ωB97X-D3(BJ) gives an intermediate of the gas-phase ligand exchange ScBr3 + TiCl4 → ScBr2Cl + TiBrCl3 (singlet, with both the old and the new bonds) a length of the Sc–Br bond that is cleaved in the reaction of 2.58 Å, a MBO of the Sc–Br bond that breaks in the reaction of 0.58, a length of the Ti–Cl bond that is cleaved in the reaction of 2.54 Å, a MBO of the Ti–Cl bond that breaks in the reaction of 0.53, a Sc-Cl internuclear distance for the bond formed in going from reactants to products of 2.39 Å and a scandium-chlorine bond order from Mayer analysis for the bond that the reaction forms of 0.66.